Simulation summary

beta-gallium oxide, vacancy–Ca defect pair (V_O–Ca_Ga), charge +1, on the Ga site with 4 O at 1.84 to 1.87 Å, the O site with 3 Ga at 1.84 to 1.94 Å and the Ga site with 6 O at 1.94 to 2.07 Å, atom: Ga with 5 O at 1.83 to 2.31 Å, part of the defect by r2SCAN ΔSCF (remark: such values missed their lab check, which had only other elements) → Ga 2p XPS chemical shift vs. the mean of all gallium sites in the defect-free crystal 1.00 eV, Ga 2p initial-state CLS vs. site-averaged Ga in the defect-free host 1.11 eV, ΔEB(Ga 2p) due to final-state effects (vs. site-averaged Ga in the pristine host) -0.11 eV
amorphous GaZnO_x (Ga/Zn = 2/1), Ga atom (neighbours O at 1.83, 1.84 and 1.89 Å; H at 1.55 Å; nearest metal Ga at 2.88 Å; 1.55 Å from the defect) at interstitial H (charge -1; as H on metal; nearest metals Ga at 1.5 Å, Ga at 2.5 Å, Ga at 2.8 Å, Ga at 3.0 Å and Ga at 3.1 Å) by HSE06 ΔSCF on r2SCAN geometries (remark: not checked against measurements; a learned potential made the glass; usually not the lowest form at this charge; without the cell's charged background, about 0.2 eV higher per unit of positive charge) → Ga 2p core-level shift (CLS) from the mean Ga binding energy in the pristine film -0.56 eV
amorphous InGaO_x (In/Ga = 1/2), Ga atom (neighbours O at 1.79, 1.87, 1.99 and 2.24 Å; H at 1.63 Å; nearest metal Ga at 2.80 Å; 1.63 Å from the defect) at an O vacancy holding one H (charge +1; as H on metal; the missing O was bonded to 3 Ga; nearest metals Ga at 1.7 Å, Ga at 1.9 Å, Ga at 2.2 Å, In at 3.2 Å and Ga at 3.7 Å) by HSE06 ΔSCF on r2SCAN geometries (remark: not checked against measurements; a learned potential made the glass; includes a lasting rearrangement of the glass; without the cell's charged background, about 0.2 eV higher per unit of positive charge) → Ga 2p core-level shift (CLS) from the mean Ga binding energy in the pristine film 0.13 eV
amorphous In-Ga oxide (In:Ga = 1:5), Ga atom (neighbours O at 1.84, 1.84 and 1.86 Å; H at 1.67 and 1.93 Å; nearest metal In at 2.91 Å; 1.61 Å from the defect) at an O vacancy holding two H (charge 0; as two H on metals; the missing O was bonded to 1 In and 2 Ga; nearest metals Ga at 1.6 Å, Ga at 2.1 Å, In at 2.4 Å, Ga at 3.2 Å and Ga at 3.6 Å) by r2SCAN ΔSCF (remark: not checked against measurements; a learned potential made the glass) → Ga 2p core-level shift (CLS) from the mean Ga binding energy in the pristine film -0.45 eV